According to r2SCAN meta-GGA, C<sub>Y</sub> in orthorhombic YF<sub>3</sub> [Pnma, #62] has a nearest-neighbour C–F distance, charge state +1 of 1.29 Å, a magnitude of the C displacement from its lattice site for defect charge +1 of 1.03 Å, a nearest-neighbour C–F distance, charge state -1 of 1.26 Å, a magnitude of the C displacement from its lattice site for defect charge -1 of 1.36 Å, a nearest-neighbour C–F distance, charge state -2 of 1.31 Å and a magnitude of the C displacement from its lattice site for defect charge -2 of 1.82 Å.